compound, case, method, remark, "free-surface minus interface segregation energy per solute atom (Rice-Wang, negative = embrittling), with the most stable site on either fracture surface [eV]"
argon solute at the Σ3[1-10](112) symmetrical tilt grain boundary in body-centered cubic molybdenum, area per solute atom of 0.73 nm², RPBE, only its sign in r2SCAN was checked against measurements, -7.82